Computed values

Within r2SCAN with HSE06 band edges, the point defect Fe_Cd in cubic CdS (F-43m, no. 216) (remark: less sure for a partly filled d or f shell; this method missed its lab check) is found to have a transition level above valence band (+1/0) of 1.19 eV and a transition level below conduction band (+1/0) of 0.92 eV.

F_ad on free-standing puckered single-layer SnS was studied in r2SCAN+rVV10 (remark: one charge is never the lowest in HSE06 (negative U); such values missed their lab check), where its transition level above valence band (+1/0) equals 0.78 eV, its transition level below conduction band (+1/0) equals 1.09 eV, its transition level relative to the vacuum level (+1/0) equals -4.17 eV, its transition level above valence band (0/-1) equals 0.55 eV, its transition level below conduction band (0/-1) equals 1.32 eV and its transition level relative to the vacuum level (0/-1) equals -4.40 eV.

Within DD-RSH-CAM, interstitial Al in Pb2ZrTiO6 (R3m) (remark: not converged with the cell's size; a lower state may be missing; this method missed its lab check) is found to have a transition level above valence band (+2/+1) of 4.04 eV and a transition level below conduction band (+2/+1) of 0.35 eV.

Within HSE06, the point defect Si_Ta in anosovite-type Ta₃N₅ (on the 8f site with 6 N neighbours at a mean 2.09 Å) (remark: not checked against measurements) is found to have a transition level above valence band (+3/-1) of 1.13 eV and a transition level below conduction band (+3/-1) of 1.14 eV.